First-principles data

At the PBEsol level, Cr2MnSb3 (space group P-3m1) (-0.5% biaxial strain in the (0001) plane) shows an a of 3.945 angstrom, a lattice parameter c of 16.89 angstrom, a crystallographic density Dx of 7.650 g cm⁻³, a mean nearest-neighbour distance of 2.673 angstrom, a distance from antimony to the closest atom in its first coordination shell of 2.660 angstrom and a d_max from Sb to its first coordination shell of 2.693 angstrom. Measurements on CsCaF3 (Pm-3m) find a = 4.522 Å (perovskite, cubic or pseudocubic perovskite cell). At the PBEsol level, cubic perovskite cesium calcium fluoride (space group Pm-3m, No. 221) shows an a of 4.498 angstrom, a crystallographic density Dx of 4.197 g cm⁻³, a mean nearest-neighbour distance of 2.435 angstrom, a distance from fluorine to the closest atom in its first coordination shell of 2.249 angstrom and a d_max from F to its first coordination shell of 2.249 angstrom. According to PBE, yttrium erbium cobalt germanide (YErCoGe2) (space group C2/m, No. 12) has an a of 10.39 angstrom, a unit cell dimension b of 4.187 angstrom, a lattice parameter c of 10.16 angstrom and a β (conventional cell) of 117.5 °. At the PBEsol level, molybdenum vanadium selenide (MoV3Se8) (space group C2/m, No. 12) (-2.4% biaxial strain in the (001) plane) shows an a of 10.58 angstrom, a unit cell dimension b of 6.416 angstrom, a lattice parameter c of 6.290 angstrom, a crystallographic density Dx of 6.848 g cm⁻³, a mean nearest-neighbour distance of 2.437 angstrom and a distance from selenium to the closest atom in its first coordination shell of 2.425 angstrom. At the PBEsol level, lanthanum bismuth aluminum oxide (LaBiAl2O6) (space group R32, No. 155) shows an a of 5.369 angstrom, a lattice parameter c of 13.02 angstrom, a crystallographic density Dx of 7.630 g cm⁻³, a mean nearest-neighbour distance of 2.011 angstrom, a distance from oxygen to the closest atom in its first coordination shell of 1.905 angstrom and a d_max from O to its first coordination shell of 1.917 angstrom. According to rev-vdW-DF2, PbSiCSn (space group R3m, No. 160) (at 1.5 GPa) has an a of 3.290 angstrom, a lattice parameter c of 52.20 angstrom, a crystallographic density Dx of 7.454 g cm⁻³, a mean nearest-neighbour distance of 2.374 angstrom, a distance from silicon to the closest atom in its first coordination shell of 1.831 angstrom and a d_max from Si to its first coordination shell of 1.981 angstrom. According to rev-vdW-DF2, PdSeS (space group P21/c, No. 14) (-2% uniaxial strain along [001]) has an a of 5.732 angstrom, a unit cell dimension b of 7.782 angstrom, a lattice parameter c of 5.540 angstrom, a crystallographic density Dx of 5.846 g cm⁻³, a mean nearest-neighbour distance of 2.298 angstrom and a distance from sulfur to the closest atom in its first coordination shell of 2.131 angstrom. At the PBEsol level, Pb2TiTaO6 (space group P4/mmm) (at 12 GPa) shows an a of 3.918 angstrom, a lattice parameter c of 7.830 angstrom, a crystallographic density Dx of 10.21 g cm⁻³, a mean nearest-neighbour distance of 2.094 angstrom and a mean distance d_avg of the 12 nearest atoms from the Pb site of 2.773 angstrom. At the PBEsol level, intermetallic BeVMn (space group Ama2, No. 40) (+1.5% biaxial strain in the (001) plane) shows an a of 7.384 angstrom, a unit cell dimension b of 7.796 angstrom, a lattice parameter c of 4.425 angstrom, a crystallographic density Dx of 5.991 g cm⁻³, a mean nearest-neighbour distance of 2.317 angstrom and a distance from manganese to the closest atom in its first coordination shell of 2.190 angstrom. According to PBE, TiSiC2 (space group Cm, No. 8) (+1.6% biaxial strain in the (001) plane) has an a of 37.45 angstrom, a unit cell dimension b of 3.260 angstrom, a lattice parameter c of 5.541 angstrom, a crystallographic density Dx of 3.438 g cm⁻³, a mean nearest-neighbour distance of 1.944 angstrom and a distance from carbon to the closest atom in its first coordination shell of 1.879 angstrom. According to PBE+D3(BJ), Ga8Se7S (space group P3m1, No. 156) (at 1 GPa) has an a of 3.738 angstrom, a lattice parameter c of 31.01 angstrom, a crystallographic density Dx of 5.056 g cm⁻³, a mean nearest-neighbour distance of 2.445 angstrom, a distance from gallium to the closest atom in its first coordination shell of 2.390 angstrom and a d_max from Ga to its first coordination shell of 2.469 angstrom. At the PBE level, CsCrP2Se7 (space group C2) (-0.5% uniaxial strain along [100]) shows an a of 9.182 angstrom, a unit cell dimension b of 10.31 angstrom, a lattice parameter c of 7.458 angstrom, a crystallographic density Dx of 3.801 g cm⁻³, a mean nearest-neighbour distance of 2.396 angstrom and a distance from chromium to the closest atom in its first coordination shell of 2.538 angstrom. At the PBE+U level, NaCoZrF7 (space group Cmcm) shows an a of 6.627 angstrom, a unit cell dimension b of 10.49 angstrom and a lattice parameter c of 8.133 angstrom. At the PBE level, PbPt2S2Te (space group P-4m2) shows an a of 3.620 angstrom, a lattice parameter c of 22.99 angstrom, a crystallographic density Dx of 8.698 g cm⁻³, a mean nearest-neighbour distance of 2.481 angstrom, a distance from tellurium to the closest atom in its first coordination shell of 2.571 angstrom and a d_max from Te to its first coordination shell of 2.571 angstrom. At the PBE+D3(BJ) level, Hf4ZrS2Se8 (space group P-3m1, No. 164) (at 6 GPa) shows an a of 3.587 angstrom, a lattice parameter c of 28.34 angstrom, a crystallographic density Dx of 7.895 g cm⁻³ and a mean nearest-neighbour distance of 2.598 angstrom. According to rev-vdW-DF2, W3MoSe4Te4 (space group Pm, No. 6) (+1.2% uniaxial strain along [100]) has an a of 5.972 angstrom, a unit cell dimension b of 3.412 angstrom, a lattice parameter c of 13.76 angstrom, a crystallographic density Dx of 8.729 g cm⁻³, a mean nearest-neighbour distance of 2.611 angstrom and a distance from selenium to the closest atom in its first coordination shell of 2.549 angstrom.